DFT results

Si–O bond scission in aqueous Si(OSiH3)(OH)F-OSiH3, a molecular model of SiO2, by H2O with the aid of H3PO4, associative attack at 1 molar etchant, with 3 more water molecules included explicitly / ωB97M-V/SMD//B3LYP-D4 (remark: this method missed its lab check) / electronic energy of the reactant complex relative to the separated reactants: -51.4 kJ/mol / electronic energy of the first transition state relative to the separated reactants (Si-O forms): -11.3 kJ/mol / electronic energy of the first intermediate relative to the separated reactants (adduct): -33.8 kJ/mol / electronic energy of the second transition state relative to the separated reactants (H transfer): -9.7 kJ/mol / electronic energy of the second intermediate relative to the separated reactants (adduct): -20.1 kJ/mol / electronic energy of the third transition state relative to the separated reactants (H transfer): -11.5 kJ/mol
Ge(111), with one H on each top Ge atom, etch step (*Ge)SiHF2 + HF(g) → *GeH + SiHF3(g) (HF breaking the last Si-Ge back bond), 1.25 nm² cell / r2SCAN+rVV10 / zero-point correction to the activation barrier (from the adsorbed state): -0.12 eV / zero-point correction to the transition-state energy (relative to the separated reactants): -0.06 eV / zero-point correction to the adsorption energy before reaction: 0.06 eV / zero-point correction to the reaction energy (from the separated reactants to the separated products): 0.02 eV
surface reaction Ir(cyclo[C(CHCH3)CHCHCHCH])(CO)2_ads → Ir(CO)2_ads + cyclo[C(CHCH3)CHCHCHCH]_ads on Ir(111) / harmonic transition-state theory on rev-vdW-DF2 (remark: this method missed its lab check on barriers) / log10 of the forward rate constant in s⁻¹ (200 °C): 6.6 / log10 of the forward rate constant in s⁻¹ (300 °C): 7.7 / log10 of the forward rate constant in s⁻¹ (400 °C): 8.5 / log10 of the backward rate constant in s⁻¹ (300 °C, per site at unit coverages): 5.6
the reaction CH3NCH* → CH3N* + CH* on Si/Ti-terminated C54-TiSi2(131) (axes a < b < c) / optB88-vdW//rev-vdW-DF2 (remark: not checked against measurements) / reaction energy (each species adsorbed separately): -0.98 eV
isolated neutral Sn–Ba diatomic system, lowest-lying state found, measured from the free-atom dissociation limit / scalar-relativistic CCSD(T) (remark: not checked against measurements) / interaction energy (2.8 Å apart): -0.646 eV
amorphous Si3N4, surface groups: 4.3 NH2/nm² + 4.3 NH/nm², tricarbonyl(2,3-dimethylbutadiene)ruthenium adsorbed on a full inhibitor layer of acetylacetone (enol) (bound by Hacac + NH2* → C5H7O2* + NH3; 3.4 per nm²), less one molecule per cell,, slab cell with a surface area of 1.16 nm² / r2SCAN+rVV10 (remark: not checked against measurements; one patch of a glass that a learned potential made; the slab has a lower form) / molecular adsorption energy (negative if bound): -0.78 eV
fluorinated (-111)-oriented slab of monoclinic ZrO2 with 18.0 × 10¹⁴ fluorine atoms per cm², ligand transfer F* + BCl3 → Cl* + BFCl2, which hands Cl to a top Zr atom (originally bonded to 5 F and 3 O; already with 2 Cl in place of as many F), A = 1.33 nm² per surface cell / RPBE//r2SCAN+rVV10 (remark: not checked against measurements; a surface atom is also pulled from its site; the starting surface has a lower form; the surface is metastable, as it has a lower form) / reaction energy (from the separated reactants to the separated products): -1.24 eV / reaction energy (from the separated reactants to the adsorbed products, before desorption): -0.37 eV / desorption energy of the gaseous product: -0.87 eV
Mo3Si [Pm-3n], Mo vacancy / RPBE + transition-state theory with r2SCAN vibrations (remark: the same calculation in r2SCAN missed its lab check on diffusion in compounds) / log10 of the defect's own diffusion coefficient in cm²/s at 300 °C: -13.7
wurtzite ZnO with Na on 8.33% of the cation sites and In on 8.33% of the cation sites, stress-free, one quasi-random Zn40Na4In4O48 cell, single domain / r2SCAN+rVV10 (remark: not checked against measurements) / elastic constant C11: 187 GPa / elastic constant C12: 120 GPa / elastic constant C13: 106 GPa / elastic constant C33: 174 GPa / elastic constant C44: 34 GPa
amorphous In-Ga-Zn oxide (In:Ga:Zn = 2:1:1), O atom (bonded to 3 In; 3.71 Å from the defect) at interstitial H (charge +1; as a hydroxyl; nearest metals Ga at 2.5 Å, Zn at 2.6 Å, In at 2.7 Å, Zn at 2.8 Å and In at 3.0 Å) / HSE06 on r2SCAN geometries (remark: such values missed their lab check; a learned potential made the glass; includes a lasting rearrangement of the glass) / quadrupole coupling C_Q of ¹⁷O: 4.52 MHz
NiSi (nickel monosilicide) [Pnma, No. 62], F interstitial, another low-energy site, F with 1 Si and 3 Ni neighbors, 1.02 Å from the nearest ideal Si lattice position / r2SCAN+rVV10 on rescaled r2SCAN geometries (remark: not checked against measurements) / relative energy (above r2SCAN's most stable site, which has F next to 1 Si and 2 Ni, host Si displaced off the lattice sites; without zero-point energy): 0.08 eV
strained Si(001)-2x1:H (−1.5% in-plane, negative for compression), reaction C (second layer) + Si (top layer) → C (top layer) + Si (second layer) (direct exchange between the top two layers; the two bonded atoms swap places directly, with no adatom or vacancy to help), lateral cell area of 2.29 nm² / r2SCAN+rVV10 (remark: not checked against measurements) / reaction energy: -0.32 eV
bare Co(0001), reaction Ru(tmm)(CO)3 → C7H5O3Ru* + H* (by C-H scission; Ru(tmm)(CO)3 = tricarbonyl(trimethylenemethane)ruthenium) at a full inhibitor layer of butanethiol (bound by BuSH → C4H9S* + ½ H2; 6.1 per nm²), less one molecule per cell,, 1.47 nm² cell / r2SCAN+rVV10 / Bader charge of the reacting Co atom at the transition state: 0.09 e / Bader charge of the reacting C atom at the transition state: -0.41 e / Bader charge of the reacting H atom at the transition state: -0.10 e
In-Ga-Zn oxide (amorphous, 3:1:2 metal atomic ratio), In atom (with a share of the trapped electrons; neighbours O at 2.12, 2.16, 2.25, 2.25 and 2.26 Å; nearest metal In at 2.82 Å; 2.38 Å from the defect) at an O vacancy holding one H (charge -1; as H on metal; the missing O was bonded to 3 In and 1 Zn; nearest metals Zn at 1.7 Å, In at 2.1 Å, In at 2.4 Å, In at 2.5 Å and In at 3.5 Å) / r2SCAN (remark: a learned potential made the glass; it may ionize in a larger cell; metals trap two of the electrons, and in HSE06 such forms are almost never as stable as charge +1) / gain of s electrons in the atom's sphere (relative to the same atom without the defect): 0.07
C (carbon) [P63/mmc, No. 194], layered graphitic form, fully relaxed tensile deformation in the [10-10] direction / r2SCAN+rVV10 / strain energy (at 15% tensile strain): 498.7 meV/atom / strain energy (at 17.5% tensile strain): 639.7 meV/atom / strain energy (at 20% tensile strain): 783.9 meV/atom / strain energy (at 22.5% tensile strain): 926.6 meV/atom / strain energy (at 25% tensile strain): 1062.4 meV/atom
oxygen vacancy in amorphous indium–gallium–zinc oxide (In:Ga:Zn atomic ratio 1:4:1), site-averaged value / HISS (remark: a learned potential made the glass; not checked against measurements) / lowest single-hop barrier (charge +2, the vacancy moves): 0.82 eV